{"compound": "aq. reaction producing Si(OH)(CH3)3 + SiF4 from Si(CH3)3(OSiF3) + HF", "system": "undissociated molecules at 1 mol/L in pure water, no explicit solvent", "method": "r2SCAN-D4/SMD//B3LYP-D4", "remark": "checked against only a few measurements; the continuum hydrates HF too weakly", "ΔG_rxn at 25 °C [kJ/mol]": -3.7}
{"compound": "aqueous reaction HF + H12N4O2Si4 (SMILES O[Si]1(O)N[SiH2]N[SiH2]N[SiH2]N1) → SiF(OH)2(NHSiH2NHSiH2NHSiH2NH2)", "system": "undissociated molecules at 1 mol/L in pure water, no explicit solvent", "method": "PBE0-D3(BJ)/SMD//B3LYP-D4", "remark": "checked against only a few measurements; the continuum hydrates HF too weakly", "ΔG_rxn at 25 °C [kJ/mol]": -58.2}
{"compound": "aq. reaction producing Si(OH)2(SiH3)2 + GeH4 from H2O + Si(OH)(GeH3)(SiH3)2", "system": "undissociated molecules at 1 mol/L in pure water, no explicit solvent", "method": "ωB97M-V/C-PCM//B3LYP-D4", "remark": "checked against only a few measurements", "ΔG_rxn at 25 °C [kJ/mol]": -87.6}
{"compound": "aq. reaction producing CH4 + Si(ONH2)(OSiH3)3 from Si(CH3)(OSiH3)3 + NH2OH", "system": "undissociated molecules at 1 mol/L in pure water, no explicit solvent", "method": "LC-ωPBE-D3(BJ)/SMD//B3LYP-D4", "remark": "checked against only a few measurements", "ΔG_rxn at 25 °C [kJ/mol]": -75.6}
{"compound": "aq. reaction producing HF + Si(OH)4 from H2O + SiF(OH)3", "system": "undissociated molecules at 1 mol/L in pure water, no explicit solvent", "method": "ωB97M-V/C-PCM//B3LYP-D4", "remark": "checked against only a few measurements", "ΔG_rxn at 25 °C [kJ/mol]": 31.8}
{"compound": "aqueous conversion of H3PO4 and Si(OH)3(OSiH3) into H2O and Si(OH)2(OSiH3)(OP(O)(OH)2)", "system": "undissociated molecules at 1 mol/L in pure water, no explicit solvent", "method": "r2SCAN-D4/SMD//B3LYP-D4", "remark": "checked against only a few measurements", "ΔG_rxn at 25 °C [kJ/mol]": 9.9}
{"compound": "aqueous conversion of Si(NH2)3(NHSiH3) and H3PO4 into SiH3(NH2) and Si(NH2)3(OP(O)(OH)2)", "system": "undissociated molecules at 1 mol/L in pure water, no explicit solvent", "method": "ωB97M-V/C-PCM//B3LYP-D4", "remark": "checked against only a few measurements", "ΔG_rxn at 25 °C [kJ/mol]": -64.8}
{"compound": "aq. reaction producing Si(OH)2(OOH)(OSiH3) + SiH3(OH) from H2O2 + Si(OH)2(OSiH3)2", "system": "undissociated molecules at 1 mol/L in pure water, no explicit solvent", "method": "ωB97M-V/SMD//B3LYP-D4", "remark": "checked against only a few measurements", "ΔG_rxn at 25 °C [kJ/mol]": 30.9, "change in electronic energy on reaction [kJ/mol]": 31.0}
{"compound": "aqueous substitution reaction between H3PO4 and Sn(OH)3(OSn(OH)3) yielding Sn(OH)3(OP(O)(OH)2) and Sn(OH)4", "system": "undissociated molecules at 1 mol/L in pure water, no explicit solvent", "method": "r2SCAN-D4/SMD//B3LYP-D4", "remark": "checked against only a few measurements", "ΔG_rxn at 25 °C [kJ/mol]": -14.6}
{"compound": "aq. reaction producing SiH3(OH) + SiF(OH)3 from HF + Si(OH)3(OSiH3)", "system": "undissociated molecules at 1 mol/L in pure water, no explicit solvent", "method": "PBE0-D3(BJ)/SMD//B3LYP-D4", "remark": "checked against only a few measurements; the continuum hydrates HF too weakly", "ΔG_rxn at 25 °C [kJ/mol]": -27.8}
{"compound": "the aqueous reaction Cl2 + Si(OH)2(GeH3)2 → SiCl(OH)2(GeH3) + GeH3Cl", "system": "undissociated molecules at 1 mol/L in pure water, no explicit solvent", "method": "LC-ωPBE-D3(BJ)/SMD//B3LYP-D4", "remark": "checked against only a few measurements", "ΔG_rxn at 25 °C [kJ/mol]": -362.2}
{"compound": "solution-phase process SiF3(N(SiH3)2) + H2O → SiF3(OH) + SiH3(NHSiH3) (solvent: water)", "system": "undissociated molecules at 1 mol/L in pure water, no explicit solvent", "method": "r2SCAN-D4/SMD//B3LYP-D4", "remark": "checked against only a few measurements", "ΔG_rxn at 25 °C [kJ/mol]": -42.2}
{"compound": "reaction of Sn(OH)3(OSn(OH)3) with H2O2 in water to yield Sn(OH)3(OOH) and Sn(OH)4", "system": "undissociated molecules at 1 mol/L in pure water, no explicit solvent", "method": "LC-ωPBE-D3(BJ)/SMD//B3LYP-D4", "remark": "checked against only a few measurements", "ΔG_rxn at 25 °C [kJ/mol]": 11.4}
{"compound": "aq. reaction producing SiF(OH)2(CH2CH2CH2NH2) + SiH3(OH) from HF + Si(OH)2(OSiH3)(CH2CH2CH2NH2)", "system": "undissociated molecules at 1 mol/L in pure water, no explicit solvent", "method": "ωB97M-V/C-PCM//B3LYP-D4", "remark": "checked against only a few measurements", "ΔG_rxn at 25 °C [kJ/mol]": -14.1}
{"compound": "HF(aq) + Y(OH)2(OYF(OH)(H2O))(H2O)(aq) → YF2(OH)(H2O)(aq) + Y(OH)3(H2O)(aq)", "system": "undissociated molecules at 1 mol/L in pure water, no explicit solvent", "method": "DLPNO-CCSD(T)/CBS//B3LYP-D4 plus ωB97M-V/SMD solvation", "remark": "checked against only a few measurements; the continuum hydrates HF too weakly", "ΔG_rxn at 25 °C [kJ/mol]": -30.9}
{"compound": "the aqueous reaction HF + GeCl(OH)3 → HCl + GeF(OH)3", "system": "undissociated molecules at 1 mol/L in pure water, no explicit solvent", "method": "r2SCAN-D4/SMD//B3LYP-D4", "remark": "checked against only a few measurements; the continuum hydrates HF too weakly", "ΔG_rxn at 25 °C [kJ/mol]": 3.9}
{"compound": "aq. reaction producing SiF3(ONH2) + SiH3(NH2) from SiF3(NHSiH3) + NH2OH", "system": "undissociated molecules at 1 mol/L in pure water, no explicit solvent", "method": "DLPNO-CCSD(T)/CBS//B3LYP-D4 plus ωB97M-V/SMD solvation", "remark": "checked against only a few measurements", "ΔG_rxn at 25 °C [kJ/mol]": -13.8}
{"compound": "the aqueous reaction H2O + SiH3(OSiH3) → SiH3(OH) + SiH3(OH)", "system": "undissociated molecules at 1 mol/L in pure water, no explicit solvent", "method": "PBE0-D3(BJ)/SMD//B3LYP-D4", "remark": "checked against only a few measurements", "ΔG_rxn at 25 °C [kJ/mol]": 6.6}
{"compound": "aq. reaction producing Si(OH)4 + HfF4 from HF + Si(OH)3(OHfF3)", "system": "undissociated molecules at 1 mol/L in pure water, no explicit solvent", "method": "PBE0-D3(BJ)/SMD//B3LYP-D4", "remark": "checked against only a few measurements; the continuum hydrates HF too weakly", "ΔG_rxn at 25 °C [kJ/mol]": -35.3}
{"compound": "aq. reaction producing Si(ONH2)(OSiH3)3 + H2O from NH2OH + Si(OH)(OSiH3)3", "system": "undissociated molecules at 1 mol/L in pure water, no explicit solvent", "method": "DLPNO-CCSD(T)/CBS//B3LYP-D4 plus ωB97M-V/SMD solvation", "remark": "checked against only a few measurements", "ΔG_rxn at 25 °C [kJ/mol]": 11.0}
{"compound": "the aqueous reaction Si(CH3)3(OSi(OH)3) + HF → SiF(CH3)3 + Si(OH)4", "system": "undissociated molecules at 1 mol/L in pure water, no explicit solvent", "method": "PBE0-D3(BJ)/SMD//B3LYP-D4", "remark": "checked against only a few measurements; the continuum hydrates HF too weakly", "ΔG_rxn at 25 °C [kJ/mol]": -36.5}
{"compound": "reaction Zr(OH)3(OZr(OH)3) + H2O = 2 Zr(OH)4 in aqueous medium", "system": "undissociated molecules at 1 mol/L in pure water, no explicit solvent", "method": "PBE0-D3(BJ)/SMD//B3LYP-D4", "remark": "checked against only a few measurements", "ΔG_rxn at 25 °C [kJ/mol]": 7.0}
{"compound": "aq. reaction producing Si(OH)3(ONH2) + H2O from NH2OH + Si(OH)4", "system": "undissociated molecules at 1 mol/L in pure water, no explicit solvent", "method": "ωB97M-V/C-PCM//B3LYP-D4", "remark": "checked against only a few measurements", "ΔG_rxn at 25 °C [kJ/mol]": 16.9}
{"compound": "aq. reaction producing H2O + Ge(OOH)(GeH3)3 from H2O2 + Ge(OH)(GeH3)3", "system": "undissociated molecules at 1 mol/L in pure water, no explicit solvent", "method": "r2SCAN-D4/SMD//B3LYP-D4", "remark": "checked against only a few measurements", "ΔG_rxn at 25 °C [kJ/mol]": -0.6}